DFT results

HSE06-D3(BJ) on r2SCAN+rVV10 geometries gives an R-type WSe2 homobilayer with AbA AbA stacking (at 4 GPa vertical pressure, sites listed from the bottom up, capitals for anions) (remark: not checked against measurements; sensitive to the layer spacing, which this method didn't relax) a GSFE (enthalpy) w.r.t. AbA BcB stacking of 284.99 meV per unit cell.
ωB97M-V/SMD//B3LYP-D4 predicts that the fourth transition state in the aqueous cleavage of the Si-O bond of Si(OH)2F-OSi(OH)3 (a cluster model of SiO2) by NH3 (3 further explicit waters, etchant at 1 mol/L, associative path; at this point: Si-O breaks) has a WBI of the Si–O bond to the leaving group of 0.15, a charge of the central Si in Knizia's intrinsic atomic orbital scheme of 1.88 e and a partial charge on the leaving oxygen from intrinsic atomic orbital analysis of -0.89 e.
RPBE//r2SCAN+rVV10 gives the reaction Ga(C2H5)3(g) + H* → Ga(C2H5)2* + C2H6(g) (exchange with a surface group; the molecule's C atom bonds to the surface group's H atom, and the rest of the molecule stays on the surface) at a surface P atom on H-capped InP(001)-2×2 (1.39 nm² periodic cell with one H atom on every dimer) (remark: not checked against measurements; includes a rearrangement after desorption) a desorption energy of the gaseous product of -0.69 eV.
r2SCAN + Boltzmann transport with electron-phonon scattering gives B33 HfPt (Cmcm) (axes a < c < b) (remark: this method missed its lab check on Hall coefficients for a constant mean free path; the lattice has imaginary phonons at 295 K in one or more functionals) an ordinary Hall effect (OHE) coefficient in a weak a-axis magnetic field at 295 K (negative for electrons) of -5.09 ×10⁻¹⁰ m³/C, an ordinary low-field Hall coefficient RH for B ∥ b at 295 K (negative for electrons) of -4.39 ×10⁻¹⁰ m³/C, a low-field ordinary Hall coefficient RH at 295 K for B ∥ c of -3.71 ×10⁻¹⁰ m³/C, an orientationally averaged weak-field ordinary Hall coefficient at 295 K of -4.40 ×10⁻¹⁰ m³/C and a μ_Hall (295 K, e-ph scattering only, from direction-averaged quantities) of 23 cm²/(V s).
HSE06 on r2SCAN geometries predicts that ZnO in the P63mc structure containing 8.8×10²⁰ antimony impurities per cubic centimeter on 2.08% of the zinc lattice positions (neutral dopants in a periodic supercell, lattice constants fixed at the undoped r2SCAN values, 3m site symmetry, without SOC) (remark: not checked against measurements; another form is close in energy, and other methods may prefer it) has a conduction band edge shift ΔEc on doping (lowest split level) of -1.995 eV, a spectral weight of the lowest CBM-derived level of 16 %, an energy shift on doping of the second-lowest component of the split conduction band minimum of 0.188 eV and a Bloch spectral weight of the next-to-lowest level of the split CB edge of 81 %.
detailed balance with unit sticking on r2SCAN+rVV10//rev-vdW-DF2 gives BH2OC(CH3)(CHC(CH3)(O)) adsorbed on the Co(0001) surface (remark: the same calculation in rev-vdW-DF2 missed its lab check on binding energies) a log10 of the thermal desorption rate constant k_des in s⁻¹ at 200 °C of -1.8, a log10 of the thermal desorption rate constant k_des in s⁻¹ at 300 °C of 1.9 and a log10 of the thermal desorption rate constant k_des in s⁻¹ at 400 °C of 4.4.
transition-state theory on ωB97M-V//r2SCAN+rVV10 gives the reaction NH2* + Hacac → acac* + NH3 (Hacac = acetylacetone (enol)) on amorphous Si3N4 with surface densities of 4.3 NH2 and 4.3 NH per nm² (1.16 nm² slab cell, gas phase at 10 Pa) (remark: r2SCAN+rVV10 missed its lab check on sticking probabilities; a higher saddle may lie on the way; an upper limit; its edge-sharing tetrahedra may be unusually reactive; one patch of a glass that a learned potential made; the slab has a lower form) an Arrhenius activation energy at 250 °C, relative to the adsorbed state of 0.88 eV, a log10 of the first-order rate constant for reaction of the adsorbed species, in s⁻¹, at 250 °C of 3.1 and a log10 of the probability of reaction per gas-surface collision at 250 °C of -8.0.
r2SCAN-D4//ωB97X-D3(BJ) predicts that the gas-phase dissociative ionization e⁻ + TiCpCl → TiCp⁺ + Cl + 2 e⁻ (remark: not checked against measurements) has an Eth (thermochemical, 0 K) of 11.05 eV.
B3LYP-D4/C-PCM gives TS1 for Ga–As bond cleavage in Ga(OH)2(H2O)-AsH2 (GaAs cluster model) by aqueous OH⁻ (3 further explicit waters, etchant at 1 mol/L, hydrolysis; at this point: Ga-O forms and Ga-As breaks) a Ga(central)–As(leaving) bond length of 3.377 Å, an imaginary-mode frequency νi (magnitude) of 74 cm⁻¹, a d(Ga–O) of the forming bond of 1.986 Å and an angle between the incoming and leaving groups at the reaction center of 74 °.
DFT-HSE06 gives Mo_i in wurtzite GaN (P63mc, #186) (total magnetic moment 0 μB for q = +4 and 1 μB for q = +3, metastable configuration at q = +3) a (4+/3+) defect level above the top of the valence band of 1.03 eV and a (4+/3+) defect level below the bottom of the conduction band of 2.19 eV.
HSE06 at r2SCAN's lattice gives the Cl_C–C_Si complex in 4H-SiC (4H polytype, charge +3, Cs symmetry, local vibrational mode: the 3rd highest of 4, mostly of atoms other than the defect's C, in a phonon gap) (remark: its lab check passed, but had no case like this) a harmonic vibrational frequency of 654 cm⁻¹.
ωB97M-V/SMD//B3LYP-D4 predicts that the aqueous-phase oxidation of SiH2(OH)-Si(OH)3 (a model cluster for silicon) by HO2⁻ at the Si-Si bond (extra explicit H2O: 3, etchant: 1 mol/L, reaction type: multistep oxidation) (remark: this method missed its lab check) has a maximum Gibbs energy rise from the reactants or any minimum to a later transition state at 25 °C of 32.9 kJ/mol and a log10(k_Eyring/s⁻¹) per bond at 25 °C with 1 mol/L etchant of 7.0.
harmonic transition-state theory on RPBE//rev-vdW-DF2 gives the reaction Al(C2H5)2(Cp)* → Al(C2H5)(Cp)* + C2H5* on Al/Co-terminated CoAl(110) (remark: the program warned about an electronic state) a lg(k_fwd/s⁻¹) at 200 °C of 12.5, a lg(k_fwd/s⁻¹) at 300 °C of 12.5, a lg(k_fwd/s⁻¹) at 400 °C of 12.6, a log10 of the site-normalized backward rate constant in s⁻¹ at unit coverages, 300 °C of 8.3 and a log10 of the reaction probability per gas-surface collision at 300 °C of -0.7.
r2SCAN+rVV10 gives CHF3 on an a-Al2O3 slab with a surface density of 7.2 F per nm² (adsorbed without dissociation, 0.90/nm²) (remark: not checked against measurements; one small patch, and a learned potential made the glass; the surface is metastable, as it has a lower form) a ΔE_ads (negative means binding) of -0.76 eV.
DFT-PBEsol gives interstitial Ag in C (Fd-3m) (in the lowest form on its migration path) (remark: a rival form or path lies close; the same calculation in r2SCAN missed its lab check) a relaxation volume ΔV_rel of the 0 charge state of 23.0 Å^3.
scalar-relativistic ωB97M-V gives an isolated pair of neutral Ba atoms (lowest electronic state found, spin-unrestricted) (remark: unlike r2SCAN's) a number of unpaired electrons (nα − nβ) at r = 1.3 Å of 2, a number of unpaired electrons (nα − nβ) at r = 1.4 Å of 4, a number of unpaired electrons (nα − nβ) at r = 1.5 Å of 2 and a number of unpaired electrons (nα − nβ) at r = 1.6 Å of 2.